[DFT-r2SCAN] Na2GaBSe4 (I-4): electron effective mass = 0.27 electron masses
[r2SCAN+rVV10] Cl6 Ge1 Pb1 Tl2 (No. 12): electron effective mass = 0.44 electron masses
[r2SCAN+rVV10] C16H18Cu4I4N6 (No. 2): electron effective mass = 12.00 electron masses
[r2SCAN+rVV10] C14H14CdCl2N2O4 (P-1): electron effective mass = 4.30 electron masses
[r2SCAN+rVV10] Cs2TeI6 (Fm-3m): electron effective mass = 0.29 electron masses
[r2SCAN+rVV10] Rb2GeOSeS (C2/m): electron effective mass = 0.41 electron masses
[DFT-r2SCAN] B3 Se10 Tl3 (No. 2): electron effective mass = 1.00 electron masses
[r2SCAN+rVV10] C16H18O8Zn (C2): electron effective mass = 9.10 electron masses
[r2SCAN+U+rVV10] Br8 Cs3 Mn2 Tl1 (No. 164): electron effective mass = 2.80 electron masses
[r2SCAN+rVV10] Br1 Hf1 N1 (No. 59): electron effective mass = 0.53 electron masses
[r2SCAN+rVV10] Cd1 Cl2 Cu2 O8 Te3 (No. 13): electron effective mass = 15.00 electron masses
[DFT-r2SCAN] half-Heusler LuNiBi: electron effective mass = 0.56 electron masses